C2P2O6S2 in C2/c, at 6 GPa by HLE17 (remark: doubtful) → hole mass (harmonic mean over directions) 1.159 m_e
Pb₆S₂SeTe₃ in Pmmm, #47, +1.5% (001) biaxial strain, out-of-plane dimension fixed by PBEsol → energy relative to the unstrained cell 4.593 meV/atom, mean in-plane stress, positive in tension 1.533 GPa
Ni₂PdPtMn₂ in P4/mmm, #123, at 4 gigapascals by HSE06 → computed band gap 0.00 eV
PdCaO₃ in P6₃/mmc, #194, at 4 gigapascals by HSE06 → computed band gap 3.04 eV